First-principles data

amorphous SiO2 with 4.1 × 10¹⁴ OH groups/cm², reaction O-H* + O-Mg(EtCp)* → (O)2Mg* + EtCpH (later ligand exchange; following O-H* + Mg(EtCp)2 → O-Mg(EtCp)* + EtCpH; the grafted Mg is bonded to one O and one OH of the surface), slab area 1.45 nm² per cell | transition-state theory on HSE06-D3(BJ)//r2SCAN+rVV10 with a ωB97M-V cluster correction (remark: r2SCAN+rVV10 missed its lab check on barriers; one patch of a glass that a learned potential made; the products lie above the transition state; this method's largest rise lies between other states) | common logarithm of the rate constant in s⁻¹ for passing over the barrier from the start of the reaction path at 100 °C 3.9 | common logarithm of the rate constant in s⁻¹ for passing over the barrier from the start of the reaction path at 200 °C 5.7 | common logarithm of the rate constant in s⁻¹ for passing over the barrier from the start of the reaction path at 300 °C 7.0 | common logarithm of the rate constant in s⁻¹ for passing over the barrier from the start of the reaction path at 400 °C 7.8
β-Si3N4(0001) with 6.0 × 10¹⁴ NH2/cm² and 6.0 × 10¹⁴ NH/cm², etch step (*N)2SiF2 + HF(g) + MeOH(g) → (*N)SiF3 + *NH + CH3OH(g) (HF breaking the Si-N back bond, with MeOH as the proton's relay; once the site has reacted with 1 HF; the site also has a dative bond to *NH2), supercell cross-section 1.50 nm² | transition-state theory on HSE06-D3(BJ)//r2SCAN+rVV10 (remark: r2SCAN+rVV10 missed its lab check on barriers; a higher saddle may lie on the way; a lower path may exist) | log₁₀ of the surface reaction rate constant k (s⁻¹) from the adsorbed state at 25 °C -10.9 | log₁₀ of the surface reaction rate constant k (s⁻¹) from the adsorbed state at 250 °C -0.5 | log₁₀ of the surface reaction rate constant k (s⁻¹) from the adsorbed state at 600 °C 5.0
otherwise H-terminated Si(001)-(2×1) with rebonded SB steps, reaction In(CH3)3(g) → In(CH3)2* + CH3* (dissociative adsorption) at two neighbouring rebonded atoms at a step's foot (bare Si and bare Si), periodic surface cell, 4.73 nm² | transition-state theory on HSE06-D3(BJ)//r2SCAN+rVV10 (remark: r2SCAN+rVV10 missed its lab check on barriers; a barrierless path may exist; a lower path may exist) | log10 k (s⁻¹) for barrier crossing from the adsorbed state, 1000 °C 11.1
Si0.5Ge0.5(100)-(2×1) surface, each dimer atom capped by one Cl, etch step (*Si)GeCl3 + Cl(g) → *Si• + GeCl4(g) (Cl• breaking the last Ge-Si back bond, from the Ge side; once the site has reacted with 2 Cl2), site with one Ge atom initially bonded to three Cl (2.17, 2.18, 2.19 Å) and one Si (2.53 Å), 1.22 nm² surface cell | transition-state theory on rev-vdW-DF2//r2SCAN+rVV10 (remark: r2SCAN+rVV10 missed its lab check on barriers; a lower path may exist; includes the strain of a crowded layer; one random arrangement of the alloy; semilocal DFT tends to lower or remove radicals' barriers) | log10 k (k in s⁻¹) at 25 °C, starting from the adsorbed state 7.6 | log10 k (k in s⁻¹) at 250 °C, starting from the adsorbed state 9.6 | log10 k (k in s⁻¹) at 600 °C, starting from the adsorbed state 10.7
clean (100) surface of TiN, reaction H2S → SH* + H* (dissociative adsorption), periodic surface cell, 1.16 nm² | transition-state theory on rev-vdW-DF2//r2SCAN+rVV10 (remark: r2SCAN+rVV10 missed its lab check on barriers; its electronic state is in doubt) | log10 k (s⁻¹) for barrier crossing from the adsorbed state, 100 °C 10.2 | log10 k (s⁻¹) for barrier crossing from the adsorbed state, 200 °C 10.6 | log10 k (s⁻¹) for barrier crossing from the adsorbed state, 300 °C 10.8 | log10 k (s⁻¹) for barrier crossing from the adsorbed state, 400 °C 10.9